PBE run on TiVO4 (P21/c) finished: shortest distance between vanadium and a neighbouring atom = 1.913 angstrom
PBEsol run on NbO4V (No. 8) finished: shortest distance between vanadium and a neighbouring atom = 1.737 angstrom
PBEsol run on HfVO4 (Pmn21) (remark: doubtful) finished: shortest distance between vanadium and a neighbouring atom = 1.760 angstrom